Simulation summary

We ran r2SCAN meta-GGA on BaAl2O4 (#82) and found that its ρ is 3.80 g cm⁻³, its energy above the convex hull of competing phases is 55 meV/atom and its cohesive energy is 6.21 eV atom⁻¹. Experimentally, BaAl2O4 (P63) has a density of 3.99 g/cm³.